Simulation summary

Q: What does DFT-LDA give for V9Nb2 (C2/m) (at 6 GPa)?
A: The electronic density of states near the Fermi level (within about 0.4 eV) is 1.547 states/eV per atom.

Q: What does HSE06 hybrid DFT give for trigonal ordered Ta0.5Nb0.5HfSe3Te (P3m1, No. 156)?
A: The electronic density of states near the Fermi level (within about 0.4 eV) is 0.334 states/eV per atom.